First-principles data

Formula & Space group & System & Method & Remark & Total spin magnetic moment of the cell [μB] & Largest local magnetic moment (spin contribution) [μB] \\
\hline
Pt1 S2 Se2 Sn1 & P3m1, no. 156 & vanadium substituting for Sn, 1-in-4 replacement & PBE+D3(BJ) & doubtful: the moment doesn't fit the electron count, so bands are partly filled on this k-mesh & 0.561 & 0.573 \\
Ge2 N4 Si1 & I-42d, no. 122 & Ga_Ge center, 1-in-8 replacement & r2SCAN & - & 0.999 & 0.088 \\
Ge1 Si1 & Pmm2, no. 25 & neutral v_Si center (next to 3 Ge and 1 Si), 32-atom supercell & PBE & doubtful & 0.357 & 0.018 \\
Mo3 O12 W1 & Pm, no. 6 & N_O center (site 10 of 12), dopant: N, 8.33% & r2SCAN+rVV10 & - & 1 & 0.659 \\
S3 Sc4 Se3 & - & neutral v_S center (3-fold site) in a sheet, 20-atom supercell & PBE & doubtful: the moment doesn't fit the electron count, so bands are partly filled on this k-mesh & 1.247 & 0.208 \\
Al8P4Sb3As & R3m & neutral Sb vacancy, 32-atom cell & HSE06 & doubtful & 0.000 & 0.000 \\
Al1 As5 In4 & Cm, no. 8 & neutral v_As center (site 4 of 5), 30-atom supercell & PBE+D3 & doubtful: the moment doesn't fit the electron count, so bands are partly filled on this k-mesh & 0.514 & 0.106 \\
Ag1 Bi1 P2 Se6 & - & neutral P_Se center (3-fold site) in a sheet, 30-atom supercell & r2SCAN & doubtful: the moment doesn't fit the electron count, so bands are partly filled on this k-mesh & 0.503 & 0.083 \\